Computed values

pyrochlore-type PbTiO3 / DFT (r2SCAN) / formation energy: -2.33 eV per atom; vs experiment: PbTiO3 (macedonite, P4mm): formation enthalpy = -1198.7 kJ/mol (298.15 K)
Rb2NaCrF5 (I4/mmm) / r2SCAN+U+rVV10 / max. atomic moment: 2.94 μB / saturation magnetic polarisation J_s: 0.00 T / energy gain of the FM state over the most stable alternative spin configuration: -77 meV per magnetic atom
Ba2CeUO6 (C2/m) / r2SCAN+U / max. atomic moment: 0.94 μB / saturation magnetic polarisation J_s: 0.00 T / energy gain of the FM state over the most stable alternative spin configuration: -3 meV per magnetic atom
KInSn2 (P212121) / DFT (r2SCAN) / volume: 32.1 Å^3/atom